{"compound": "Sn2AuPd3Sb6", "space_group": "R-3, no. 148", "method": "HSE", "density of states within about 0.4 eV of the Fermi level [states/eV per atom]": 0.374}
{"compound": "Sn3Y2Sb", "space_group": "I41/amd, no. 141", "method": "OFR2", "density of states within about 0.4 eV of the Fermi level [states/eV per atom]": 0.371}
{"compound": "Sn2Mg5", "space_group": "Ibam, no. 72", "method": "r²SCAN", "density of states within about 0.4 eV of the Fermi level [states/eV per atom]": 0.357}
{"compound": "PtCoMo6", "space_group": "P4/mmm, no. 123", "system": "neutral molybdenum antisite on the cobalt site, 32-atom cell", "method": "HSE", "density of states within about 0.4 eV of the Fermi level [states/eV per atom]": 0.648, "spin polarisation near the Fermi level [%]": -5.42, "net spin moment of the cell [μB]": 5.423, "largest spin moment on one atom [μB]": 1.949}
{"compound": "Ta4Hf3C7", "space_group": "P-1, no. 2", "method": "HSE", "density of states within about 0.4 eV of the Fermi level [states/eV per atom]": 0.224}
{"compound": "Rh3Ir", "space_group": "Pmmm, no. 47", "method": "r2SCAN+D3(BJ)-ATM", "density of states within about 0.4 eV of the Fermi level [states/eV per atom]": 1.177}
{"compound": "AlZrMg", "space_group": "P-62m, no. 189", "system": "zinc substitutional on aluminum (next to 2 Al, 3 Mg and 6 Zr), 1 in 9", "method": "r²SCAN", "density of states within about 0.4 eV of the Fermi level [states/eV per atom]": 0.531}
{"compound": "Rh4SrSi3", "space_group": "P4/mmm, no. 123", "system": "neutral vacancy on the rhodium sublattice, 32-atom cell", "method": "r²SCAN", "density of states within about 0.4 eV of the Fermi level [states/eV per atom]": 0.371}
{"compound": "Ti5Ta3C4", "space_group": "Cm", "system": "N substituting for C (next to 2 Ta and 4 Ti), 1 in 8", "method": "GGA-PBEsol", "density of states within about 0.4 eV of the Fermi level [states/eV per atom]": 0.661}
{"compound": "ordered MoP0.75As1.25", "space_group": "Cm, no. 8", "system": "germanium substitutional on arsenic (site 3 of 5), 1 in 15", "method": "r²SCAN", "density of states within about 0.4 eV of the Fermi level [states/eV per atom]": 0.311}
{"compound": "CaAg5In", "space_group": "I-4m2", "system": "neutral In vacancy, 28-atom cell", "method": "GGA-PBEsol", "density of states within about 0.4 eV of the Fermi level [states/eV per atom]": 0.353}
{"compound": "GaAgSc", "space_group": "P-6m2, no. 187", "system": "neutral silver antisite on the gallium site, 36-atom cell", "method": "r2SCAN+SOC", "density of states within about 0.4 eV of the Fermi level [states/eV per atom]": 0.576}
{"compound": "Au3Ag2Pd5Mg2", "space_group": "C2/m, no. 12", "method": "r²SCAN", "density of states within about 0.4 eV of the Fermi level [states/eV per atom]": 0.344, "energy of mixing from Mg2Pd5Au5 and Mg2Pd5Ag5 in the C2/m structure [meV/atom]": -16.55}
{"compound": "T′-lanthanum cuprate", "system": "scandium substitutional on lanthanum, 1 in 10", "method": "vdW-DF2", "density of states within about 0.4 eV of the Fermi level [states/eV per atom]": 0.204}
{"compound": "PdPtFe2Si2", "space_group": "P4mm, no. 99", "method": "HSE", "density of states within about 0.4 eV of the Fermi level [states/eV per atom]": 0.307, "spin polarisation near the Fermi level [%]": -22.21, "largest spin moment on one atom [μB]": 2.618}
{"compound": "In7Te", "space_group": "Fm-3m, no. 225", "system": "neutral indium self-interstitial, 32-atom cell", "method": "HSE", "density of states within about 0.4 eV of the Fermi level [states/eV per atom]": 0.385}